DFT results

amorphous MoO3 with 4.1 OH/nm² (model of the native oxide on Mo), reaction O-H* + MoO2Cl2 → O-MoO2Cl* + HCl at a full inhibitor layer of aniline (bound by aniline + OH* → C6H6N* + H2O; 2.7 per nm²), less one molecule per cell,, 1.46 nm² cell / optB88-vdW//r2SCAN+rVV10 (remark: not checked against measurements; a structure isn't fully relaxed; one patch of a glass that a learned potential made) / ΔE, separated reactants → adsorbed products -0.69 eV
Al(CH3CH(CH2)CH3)3F* → Al(CH3CH(CH2)CH3)2F* + CH3CH(CH2)CH3* on the Al-terminated RuAl(100) surface / r2SCAN+rVV10//rev-vdW-DF2 (remark: this method puts whole depositions too far uphill) / ΔE of reaction with adsorbates at infinite separation -0.29 eV